Crystal  Symmetry  Functional  Remark  Result
Y3MgPd3  Cmcm  r2SCAN  -  hyperbolic window width 0.00 eV; average interband dielectric loss factor ε″ over the 800–2500 nm band 44
Rb2K2PdO4  C2/m  HSE06  -  calculated electronic band gap 1.4 eV
Ni14IrPt  Amm2  r2SCAN  -  Ni 3d orbital occupancy per atom 8.8; barycentre of the filled part of the Ni 3d band referenced to the Fermi energy -2.27 eV; Ir 5d orbital occupancy per atom 8.1; barycentre of the filled part of the Ir 5d band referenced to the Fermi energy -3.63 eV; Pt 5d orbital occupancy per atom 9.0; barycentre of the filled part of the Pt 5d band referenced to the Fermi energy -4.44 eV
Mn2Sb3O6Cl  P2/c  r2SCAN+U+rVV10  -  shortest Sb–O bond length 1.92 Å; shortest Mn–O bond length 2.04 Å; shortest Mn–Cl bond length 2.69 Å
Zr6IrIn  R-3  r2SCAN  -  reflectance at 450 nm 52 %; reflectance at 550 nm 59 %; reflectance at 633 nm 61 %; reflectance at 650 nm 61 %
SrPd3AgIn  P-6m2  r2SCAN  -  average partial charge on strontium by Bader partitioning 1.43 e; average partial charge on palladium by Bader partitioning -0.54 e; average partial charge on silver by Bader partitioning -0.21 e; average partial charge on indium by Bader partitioning 0.41 e
Li3NiCr3S8  R-3m  r2SCAN  -  effective mass of conduction electrons within the a–b plane 0.55 mₑ; c-axis electron effective mass 0.92 mₑ
CaAuBi  P63mc  r2SCAN+rVV10  metallic, and in good metals electrons carry most of the heat  Pugh ratio (K/G) 2.22; longitudinal acoustic velocity 3.17 km s⁻¹; transverse elastic wave velocity vt 1.68 km s⁻¹; vm 1.88 km s⁻¹; Debye temperature (ΘD) 190 K; amorphous limit of the lattice thermal conductivity 0.42 W m⁻¹ K⁻¹